- BaNiAu11 (space group C2/m): r2SCAN average Bader volume per Ba atom 22.9 Å^3, average Bader volume per Ni atom 11.7 Å^3, average Bader volume per Au atom 19.5 Å^3
- Mg2Ca3 (space group Fdd2, No. 43): r2SCAN average Bader volume per Ca atom 21.8 Å^3, average Bader volume per Mg atom 52.7 Å^3
- Ta5Cr4Al (space group P4/mmm): r2SCAN average Bader volume per Ta atom 16.8 Å^3, average Bader volume per Cr atom 13.4 Å^3, average Bader volume per Al atom 13.8 Å^3
- Ca6N3HI2 (space group P-3m1, No. 164): r2SCAN average Bader volume per Ca atom 13.9 Å^3, average Bader volume per N atom 22.4 Å^3, average Bader volume per H atom 16.9 Å^3, average Bader volume per I atom 39.2 Å^3
- Pt6PdW (space group P4/mmm, No. 123): r2SCAN average Bader volume per W atom 12.2 Å^3, average Bader volume per Pd atom 14.1 Å^3, average Bader volume per Pt atom 15.9 Å^3
- UOIBr2 (space group C2/m): r2SCAN+rVV10 average Bader volume per U atom 17.4 Å^3, average Bader volume per O atom 12.3 Å^3, average Bader volume per I atom 46.8 Å^3, average Bader volume per Br atom 36.7 Å^3
- CCl2F2 (space group Fdd2, No. 43): r2SCAN+rVV10 average Bader volume per C atom 3.8 Å^3, average Bader volume per Cl atom 29.4 Å^3, average Bader volume per F atom 15.6 Å^3
- Al9Pd3Mg2 (space group C2/c, No. 15): r2SCAN average Bader volume per Mg atom 6.5 Å^3, average Bader volume per Pd atom 33.9 Å^3, average Bader volume per Al atom 12.7 Å^3
- SnNaF5 (space group C2/c, No. 15): r2SCAN average Bader volume per Na atom 8.6 Å^3, average Bader volume per Sn atom 9.4 Å^3, average Bader volume per F atom 17.6 Å^3
- Zn3AcN3 (space group P6_3/m, No. 176): r2SCAN average Bader volume per Zn atom 13.9 Å^3, average Bader volume per Ac atom 21.0 Å^3, average Bader volume per N atom 14.8 Å^3
- GaCo2Y6 (space group Immm, No. 71): r2SCAN average Bader volume per Y atom 21.7 Å^3, average Bader volume per Co atom 26.7 Å^3, average Bader volume per Ga atom 40.2 Å^3
- Fe3Ir4 (space group I4/mmm): r2SCAN average Bader volume per Fe atom 10.0 Å^3, average Bader volume per Ir atom 15.9 Å^3
- BePd6Sb2 (space group P-62m, No. 189): r2SCAN average Bader volume per Pd atom 17.3 Å^3, average Bader volume per Be atom 2.7 Å^3, average Bader volume per Sb atom 17.5 Å^3
- Rb2Pu3VO12 (space group C2/m): r2SCAN+U average Bader volume per Rb atom 30.9 Å^3, average Bader volume per Pu atom 14.5 Å^3, average Bader volume per V atom 6.3 Å^3, average Bader volume per O atom 16.2 Å^3
- LaY2ZrN4 (space group P2/m): r2SCAN average Bader volume per La atom 17.9 Å^3, average Bader volume per Y atom 13.4 Å^3, average Bader volume per Zr atom 12.3 Å^3, average Bader volume per N atom 15.3 Å^3
- Al2Ni7Sc3 (space group R-3m, No. 166): r2SCAN average Bader volume per Sc atom 11.0 Å^3, average Bader volume per Ni atom 16.4 Å^3, average Bader volume per Al atom 7.3 Å^3